compound & space group & system & method & remark & formation enthalpy [eV] \\
\hline
ZrTiW$_{2}$Si$_{8}$ & No. 21 & neutral silicon vacancy defect (Vac$_{Si}$) (next to 5 Si, 2 Ti, 2 W and 1 Zr), 24-atom supercell, referenced to the pure elements & MS2 & doubtful: it includes the strain energy of another functional's geometry & 1.5 \\